With HSE06 hybrid DFT, we obtain for the (Zn_Si–Crᵢ) defect complex in Si (charge 0, spin 2, about Cs symmetry, nucleus: Cr with 1 Zn at 2.45 Å and 9 Si at 2.54 to 2.84 Å, part of the defect and with the most spin) a net spin on the atom (in its Voronoi cell) of 3.725 electrons, a net s spin on the atom (in its PAW sphere) of 0.038 electrons, a net p spin on the atom (in its PAW sphere) of 0.039 electrons and a net d spin on the atom (in its PAW sphere) of 3.481 electrons. With HSE06 hybrid DFT, we obtain for the (Ta_Hf–Y_Hf) defect complex in m-HfO₂ (charge -1, spin 1/2, about C1 symmetry, nucleus: Hf with 7 O at 2.06 to 2.25 Å, 3.43 Å from the atom with the most spin) a net spin on the atom (in its Voronoi cell) of 0.008 electrons and a net d spin on the atom (in its PAW sphere) of 0.008 electrons. With HSE06 hybrid DFT, we obtain for the point defect Te_O in monoclinic ZrO₂ (charge -1, spin 1/2, on the O site with 3 Zr at a mean 2.09 Å, about C1 symmetry, nucleus: Zr with 7 O at 2.04 to 2.39 Å and 1 Te at 3.41 Å, 4.12 Å from the atom with the most spin) a net spin on the atom (in its Voronoi cell) of 0.024 electrons, a net s spin on the atom (in its PAW sphere) of 0.002 electrons and a net d spin on the atom (in its PAW sphere) of 0.017 electrons. Calculations on the (Cl_C–N_C) defect complex in 4H-SiC (4H polytype, charge -1, spin 1/2, on the hexagonal site of C and the hexagonal site of C, about C1 symmetry, nucleus: C with 4 Si at 1.83 to 1.89 Å, 1.83 Å from the atom with the most spin) with PBEsol on HSE06 geometries yield a net spin on the atom (in its Voronoi cell) of 0.031 electrons. With r2SCAN on HSE06 geometries, we obtain for the point defect Hf_C in C (No. 227) (charge +1, spin 1/2, about Cs symmetry, nucleus: C with 4 C at 1.51 to 1.55 Å, 2.19 Å from the atom with the most spin, mean of 2 alike) a net spin on the atom (in its Voronoi cell) of 0.014 electrons. With HSE06 hybrid DFT, we obtain for the point defect Hg_Ge in Ge (at the measured lattice, charge -1, spin 1/2, about Cs symmetry, nucleus: Ge with 3 Ge at 2.42 to 2.44 Å and 1 Hg at 2.59 Å, with the most spin) (remark: probably depends on the cell's size; sensitive to the k-mesh) a net spin on the atom (in its Voronoi cell) of 0.214 electrons, a net s spin on the atom (in its PAW sphere) of 0.014 electrons, a net p spin on the atom (in its PAW sphere) of 0.116 electrons and a net d spin on the atom (in its PAW sphere) of 0.001 electrons. Calculations on the (Nb_Sn–Zn_Sn) defect complex in cassiterite (SnO₂) (charge 0, spin 1/2, about Cs symmetry, nucleus: Sn with 6 O at 2.00 to 2.17 Å, 2.17 Å from the atom with the most spin) with HSE06 hybrid DFT yield a net spin on the atom (in its Voronoi cell) of -0.006 electrons, a net s spin on the atom (in its PAW sphere) of -0.003 electrons, a net p spin on the atom (in its PAW sphere) of -0.007 electrons, a net d spin on the atom (in its PAW sphere) of -0.003 electrons and a net f spin on the atom (in its PAW sphere) of 0.001 electrons. Calculations on the (Hf_La–V_La) defect complex in hexagonal La₂O₃ (charge -3, spin 1/2, about C1 symmetry, nucleus: La with 7 O at 2.38 to 2.82 Å, with the most spin) with DD-PBE0 on HSE06 geometries (remark: not fully relaxed; probably depends on the cell's size) yield a net spin on the atom (in its Voronoi cell) of 0.103 electrons.